HSE06 hybrid DFT gives Cs3RbAu2AsP (Pm) (keeping the Cs3KAu2AsP lattice) a calculated smallest direct gap of 1.474 eV.
mBEEF gives lithium strontium sulfide (Li2SrS2) (P-3m1) (keeping the Li2SrSe2 lattice) a calculated smallest direct gap of 4.399 eV.
r2SCAN meta-GGA gives magnesium zinc oxide (Mg2ZnO3) (Cc) (under biaxial strain of +2.4% in the (001) plane) a calculated smallest direct gap of 2.810 eV.
GLLB-SC gives ordered BaS0.25Se0.75 (P4/mmm) a calculated smallest direct gap of 4.079 eV.
DFT (PBEsol) gives ordered Sn0.75Ge0.25O2 (P-4m2) (at a pressure of 2.5 GPa) a calculated smallest direct gap of 1.723 eV.
HSEsol predicts that Ga5AlSb6 (P31m) has a calculated smallest direct gap of 0.667 eV.
OFR2 predicts that full-Heusler NbFe2Al has a calculated smallest direct gap of 0.438 eV.
SCAN0 gives Rb2TeF4Br2 (I4/mmm) a calculated smallest direct gap of 3.904 eV.